First-principles data

Crystal; Space group; Case; Theory; Remark; Result
Pb5STe4; I4/mmm; +1% biaxial strain in the (001) plane; GGA-PBEsol; -; "hole effective mass (harmonic mean over directions) 0.118 m_e; energy difference ΔE with respect to the unstrained lattice 2.445 meV atom⁻¹; mean in-plane normal stress in the tension-positive convention 1.217 GPa"
monoclinic lanthanum lead tantalum oxide (LaPb2TaO6); No. 12; +1.2% equibiaxial strain in (001); GGA-PBEsol; -; "hole effective mass (harmonic mean over directions) 0.800 m_e; energy difference ΔE with respect to the unstrained lattice 1.703 meV atom⁻¹; mean in-plane normal stress in the tension-positive convention 1.504 GPa"
monoclinic Ca2Br3Cl; No. 6; ε_[001] = +1.2%, uniaxial; GGA-PBEsol; doubtful; hole effective mass (harmonic mean over directions) 1.543 m_e
Cd3HgSTe3; Pm; -; r²SCAN; doubtful: the gap is so narrow that the bands may be inverted; hole effective mass (harmonic mean over directions) 0.132 m_e
SnSiO4; Cc; -; PBE+D3(BJ); doubtful; hole effective mass (harmonic mean over directions) 5.748 m_e
cubic Al4SbAs3; No. 215; [001] axis strained by +3%, remaining dimensions unchanged; GGA-PBE; -; "hole effective mass (harmonic mean over directions) 0.171 m_e; energy difference ΔE with respect to the unstrained lattice 6.589 meV atom⁻¹; tension-positive uniaxial stress 2.809 GPa"
rhombohedral yttrium indium nitride (YInN2); No. 166; -; GGA-PBE; -; hole effective mass (harmonic mean over directions) 0.627 m_e
CuGaTi2O6; R3; -; GGA-PBE; doubtful; hole effective mass (harmonic mean over directions) 5.385 m_e
trigonal trimagnesium diphosphide; No. 164; -; GGA-PBEsol; -; "hole effective mass (harmonic mean over directions) 0.297 m_e; isotropic shear modulus μ (Hill approximation) 30.16 GPa; E_Hill 78.24 GPa; elastic constant C11 118.0 GPa; elastic constant C12 55.68 GPa"
hexagonal InGaO3; -; -; r²SCAN; -; hole effective mass (harmonic mean over directions) 1.610 m_e
monoclinic hafnium titanium platinum sulfide (HfTiPt2S8); No. 12; -; TASK; -; hole effective mass (harmonic mean over directions) 0.631 m_e
rhombohedral lead aluminum hafnium oxide (PbAl2HfO6); No. 155; -; r²SCAN; -; hole effective mass (harmonic mean over directions) 1.327 m_e